Calculated properties

r²SCAN+rVV10 predicts that molybdenum oxytrichloride (P42nm) has a computed energy band gap of 0.87 eV.
r²SCAN+rVV10 predicts that RbBaGaThTe5 (Cmc21) has a net magnetic moment μ of 0.00 Bohr magnetons per atom.
DFT-r2SCAN gives the (114) surface plane of CeRu2B2C (I4/mmm) a surface energy per unit area of 1.90 J m⁻².
DFT-HSE06 predicts that As2SeS2 (Cc) has a computed minimum direct energy gap of 2.14 eV.
DFT-r2SCAN gives Ba3SrSnTeS4 (P4/nmm) a mean atomic volume of 32.1 Å^3/atom.
DD-r²SCANH predicts that alpha-vanadium pentoxide (Pmmn) has a difference between the lowest direct and fundamental band gaps (E_dir − Eg) in DD-r2SCANH of 0.35 eV.
r²SCAN+rVV10 predicts that ordered Cs0.2K0.8Br (P4/nmm) has a density of 3.03 g cm⁻³, an energy above the convex hull of competing phases of 29 meV per atom and a cohesion energy of 3.15 eV/atom.
DFT-r2SCAN predicts that Co3Si (P63/mmc) has a ΔEf of -0.14 eV/atom.
DFT-r2SCAN predicts that Ta2WRh (Fm-3m) has an average energy of the filled Rh d states of -3.79 eV.
DFT-r2SCAN gives PbGeF8 (I41/amd) a density of 5.51 g cm⁻³, an energy above the convex hull of competing phases of 8 meV per atom and a cohesion energy of 3.66 eV/atom.
PBE linear response, mean field predicts that FeB-type manganese monoboride (transition: Curie) has a TC^MFA (linear response) of 1199 K.
r²SCAN+rVV10 gives (H3O)KSO4 (Pna21) a ΔEf of -1.49 eV/atom.